Computed values

Ru(0001) with a terrace Br density of 1.0 per nm², etch step *Ru + *Br → RuBr(g) (the Ru is an adatom, and takes Br from the terrace), cell area 1.01 nm² by rev-vdW-DF2//r²SCAN+rVV10 (remark: not checked against measurements; a structure isn't fully relaxed; its electronic state is in doubt) -> energy of reaction to the adsorbed products, desorption energy not included 0.38 eV
the reaction CH3CHCHC(CH3)O* → CH3CCHC(CH3)O* + H* on Si-terminated CoSi2(111) by r²SCAN+rVV10//rev-vdW-DF2 (remark: not checked against measurements) -> ΔE_rxn (species adsorbed separately) 0.30 eV
CuAl2 (space group I4/mcm, tetragonal), interstitial nitrogen diffusion, along the [001] axis of maximum diffusivity by RPBE + harmonic transition-state theory on rescaled r²SCAN geometries and vibrations (remark: not checked against measurements) -> log₁₀ D (D in m²/s) at 100 °C -25.9, log₁₀ D (D in m²/s) at 400 °C -16.9, log₁₀ D (D in m²/s) at 800 °C -12.7, activation energy for diffusion from the Arrhenius slope at 400 °C 1.50 eV, log10 of the diffusion pre-exponential factor D_0 (m²/s) at 400 °C -5.7
Si(GeH3)(OH)2-GeH3 + NH4⁺/F⁻ (aqueous Si–Ge cleavage, SiGe cluster model), reactants plus 3 explicit H2O, preformed etchant complex conc. 1 M, associative mechanism by ωB97M-V/SMD//B3LYP-D4 (remark: this method missed its lab check) -> E_elec(RC) rel. to isolated reactants -55.0 kJ/mol, relative electronic energy of TS1 (Si–F bond forming, separated reactants = 0) -33.3 kJ/mol, electronic energy of intermediate 1 (adduct) referenced to the infinitely separated reactants -50.2 kJ/mol, electronic energy change from the isolated reactants to transition state 2 (Si-Ge bond dissociation) -38.8 kJ/mol, ΔE_el(separated reactants → IM2, bond broken and new group on the central atom) -51.4 kJ/mol, ΔE_el of the H-transfer transition state TS3 vs. separated reactants -33.0 kJ/mol